DFT results

## SnZrSc (space group No. 129)
r2SCAN results
remark: metallic, and in good metals electrons carry most of the heat
Pugh's ductility index (B/G): 2.37
longitudinal speed of sound: 4.69 km/s
shear-wave speed cs: 2.44 km/s
mean sound speed: 2.73 km/s
Debye temperature TD: 283 K
minimum lattice contribution to the thermal conductivity: 0.64 W m⁻¹ K⁻¹

## SnIn₃Cu₈ (space group No. 156)
r2SCAN results
bandwidth of hyperbolic dispersion: 0.00 eV
mean ε2 over 800–2500 nm (interband only, no Drude term): 55

## Al₃CuPdNiY₃ (space group No. 174)
r2SCAN results
minimum Ni–Al interatomic distance: 2.56 Å
minimum Cu–Al interatomic distance: 2.78 Å
minimum Pd–Al interatomic distance: 2.79 Å
minimum Y–Ni interatomic distance: 2.87 Å

## ordered Ta₀.₀₆₂₅Nb₀.₉₃₇₅ (space group No. 65)
r2SCAN results
Ta 5d PDOS at EF (states/eV/Ta atom): 1.18
Nb 4d PDOS at EF (states/eV/Nb atom): 1.17